crystal & space group & system & method & result \\
\hline
monoclinic HoYO$_2$(O$_2$) & Cm & (001) face & r²SCAN & specific surface energy 1.10 J/m^2 \\
orthorhombic MgMnV(BO$_3$)$_2$ & Pnn2 & - & r²SCAN & bulk modulus 141 GPa \\